Si$_2$CGe (space group Pmn2$_1$) ((001) biaxial strain, ε = +1.5%) was studied in GFN1-xTB (tight binding), where its DOS near E$_F$ (about ±0.2 eV) equals 0.048 states/eV per atom, its elastic strain energy equals 4.018 meV/atom and its mean in-plane stress σ$_∥$ (positive = tensile) equals 2.650 GPa. Al$_6$CuIr (space group P-6m2) (P = 2.5 GPa) was studied in LAK, where its DOS near E$_F$ (about ±0.2 eV) equals 0.298 states/eV per atom. Within DFT-r2SCAN, Mn$_2$PBr (space group R3m) (remark: not the ground state) is found to have a DOS near E$_F$ (about ±0.2 eV) of 0.554 states/eV per atom, a ⟨v$_F$⟩ of 1.732 10⁵ m/s, a spin polarization near the Fermi level of -71.59 % and a largest single-site spin moment (m$_{max}$) of 4.397 μB. Within RPBE, La3Si2 (space group P4/mbm) is found to have a DOS near E$_F$ (about ±0.2 eV) of 1.100 states/eV per atom. Within DFT-PBE, PtNi$_3$Si$_4$ (space group Pm) ([100]–[010] shear strain: +2.25%) is found to have a DOS near E$_F$ (about ±0.2 eV) of 0.307 states/eV per atom, an elastic strain energy of 2.203 meV/atom and a τ$_{shear}$ of 2.387 GPa. NiPtPd$_2$Fe$_4$ (space group C2/m) was studied in DFT-PBEsol, where its DOS near E$_F$ (about ±0.2 eV) equals 0.659 states/eV per atom, its spin polarization near the Fermi level equals -53.15 % and its largest single-site spin moment (m$_{max}$) equals 2.889 μB. Within DFT (LDA), GaRhTi$_2$ (space group Pmmm) is found to have a DOS near E$_F$ (about ±0.2 eV) of 1.021 states/eV per atom and a ⟨v$_F$⟩ of 2.846 10⁵ m/s. Within DFT-PBE, TiPd2Zn (space group Fm-3m) is found to have a DOS near E$_F$ (about ±0.2 eV) of 0.776 states/eV per atom and a ⟨v$_F$⟩ of 3.616 10⁵ m/s. Within DFT (LDA), NbSi$_2$O$_6$ (space group C222) is found to have a DOS near E$_F$ (about ±0.2 eV) of 0.283 states/eV per atom. Within DFT-PBEsol, MgBNi3 (space group Pm-3m) (on the lattice of MgCNi3) is found to have a DOS near E$_F$ (about ±0.2 eV) of 0.744 states/eV per atom and a largest single-site spin moment (m$_{max}$) of 0.000 μB. Within DFT (LDA), Pd$_3$Fe$_2$Mn (space group P2/m) is found to have a DOS near E$_F$ (about ±0.2 eV) of 0.699 states/eV per atom, a spin polarization near the Fermi level of -54.86 % and a largest single-site spin moment (m$_{max}$) of 3.567 μB. Within DFT-PBE, NiRu (space group P2/m) is found to have a DOS near E$_F$ (about ±0.2 eV) of 1.484 states/eV per atom.